formula & system & functional & remark & result \\
\hline
the aqueous cleavage of the Si-N bond of Si(NHSiH3)2(OH)-NHSiH3 (a cluster model of silicon nitride) by OH⁻ & 3 further explicit waters, etchant at 1 mol/L, an alternative to the lowest path found, associative path & LC-ωPBE-D3(BJ)/SMD//B3LYP-D4 & this method missed its lab check; ωB97M-V's Si-N barriers are far below those from measured etch rates & effective activation Gibbs energy at 25 °C (maximum rise above the lowest preceding minimum, reactants included) 64.1 kJ mol⁻¹ \\
the aqueous cleavage of the Ge-Si bond of Ge(SiH3)(OH)2-SiH3 (a cluster model of SiGe) by HF with H3O⁺ & 3 further explicit waters, etchant at 1 mol/L, its parts already together, associative path & LC-ωPBE-D3(BJ)/SMD//B3LYP-D4 & this method missed its lab check; ωB97M-V's barriers for Ge and SiGe are far above those from measured etch rates & effective activation Gibbs energy at 25 °C (maximum rise above the lowest preceding minimum, reactants included) 175.1 kJ mol⁻¹; decadic logarithm of the Eyring–Polanyi rate per bond in s⁻¹ at 25 °C with the pre-formed etchant complex at 1 mol dm⁻³ -17.9 \\
Ge–O bond-breaking reaction of the GeO$_2$ model cluster Ge(OH)$_3$-OGe(OH)$_3$ with HO$_2$⁻ (O–O bond retained) in water & plus 3 explicit H2O, etchant conc. 1 M, proceeding associatively & r2SCAN-D4/SMD//B3LYP-D4 & this method missed its lab check & effective activation Gibbs energy at 25 °C (maximum rise above the lowest preceding minimum, reactants included) 38.0 kJ mol⁻¹; log₁₀(k$_{TST}$/s⁻¹) per bond (25 °C, [etchant] = 1 M) 6.1 \\
aqueous-phase scission of the silicon–oxygen bond in Si(OH)$_3$-OSi(OH)$_3$ (a molecular model for SiO$_2$) by the F⁻ ion & 1 further explicit water, etchant at 1 mol/L, associative path & DLPNO-CCSD(T)/CBS//B3LYP-D4 plus ωB97M-V/SMD solvation & this method missed its lab check; with so few waters the separated reactants lie too high, so the etchant seems too reactive & effective activation Gibbs energy at 25 °C (maximum rise above the lowest preceding minimum, reactants included) 43.9 kJ mol⁻¹; log₁₀(k$_{TST}$/s⁻¹) per bond (25 °C, [etchant] = 1 M) 5.1 \\